First-principles data

Formula & Space group & System & Functional & Electron binding energy with the valence band edge Ev taken as zero [eV] \\
\hline
zinc cyanamide & I4̄2d & C(1s) photoemission peak & HSE06 hybrid DFT & 284.54 \\